Computed values

Q: What does B2GP-PLYP-D3(BJ)//ωB97X-D3(BJ) give for gaseous BMe2(NH3) (name: amminedimethylboron) (remark: not checked against measurements; the ion is at best metastable)?
A: The VDE of the anionic complex of weakly interacting fragments is 0.51 eV.

Task: estimate the ωB97M-V//ωB97X-D3(BJ) result for gaseous CoMe(CO)3 (name: tricarbonyl(methyl)cobalt) (remark: not checked against measurements).
Answer: vertical electron detachment energy of the anion 2.12 eV